Computed values

Formula  Symmetry  Case  Theory  Remark  Spin-spin dipolar zero-field splitting parameter D [MHz]  Absolute value of the rhombic ZFS parameter E (spin-spin part) [MHz]
wurtzite aluminium nitride  -  point defect Na_Al, charge q = +2, electron spin 1, symmetry ≈ C_3v  PBEsol on HSE06 geometries  such values missed their lab check; the ground state is unsure; may be spin-contaminated; not corrected for spin contamination  3208  0.00
monoclinic zirconium(IV) oxide  P2₁/c  N_O-N_O pair, charge +2, spin 1, on the O site with 3 Zr at a mean 2.09 Å and the O site with 3 Zr at a mean 2.09 Å, about C1 symmetry  DD-PBE0 on HSE06 geometries  such values missed their lab check; the ground state is unsure; not corrected for spin contamination; values under 150 MHz may be the supercell's  17281  67